{"compound": "cadmium germanium diarsenide", "space_group": "Amm2, #38", "system": "Sb incorporated on the Ge sublattice (Sb_Ge) (site 2 of 2), 1 in 8", "method": "DFT-r2SCAN", "near-Fermi-level density of states (DOS, window half-width ≈ 0.4 eV) [states/eV per atom]": 0.264}
{"compound": "C3MoSi2", "space_group": "P3m1, #156", "system": "P incorporated on the Si sublattice (P_Si) (site 2 of 4), 1 in 16", "method": "rev-vdW-DF2", "near-Fermi-level density of states (DOS, window half-width ≈ 0.4 eV) [states/eV per atom]": 0.254}